DFT results

r2SCAN ΔSCF on r2SCAN+rVV10 geometries gives a surface Ir atom (bonded to 9 Ir, and to Cu of the adsorbate; level with the adsorbate-free surface's top heavy atom; one of 3 alike) beside the adsorbed product of the step Cu(acac)2 → Cu(acac)* + acac* on bare Ir(111) (coverage 0.98 per nm²) (remark: its lab check passed, but had no case like this; the product may have lower forms) a BE(Ir 4f7/2) relative to the Fermi edge with single-line experimental calibration of 60.36 eV, a binding energy offset of the iridium 4f7/2 photoemission peak from the substrate's own peak of -0.45 eV, an initial-state Ir 4f7/2 chemical shift referenced to the substrate signal of -0.43 eV and an Ir 4f7/2 final-state shift vs. the substrate line of -0.02 eV.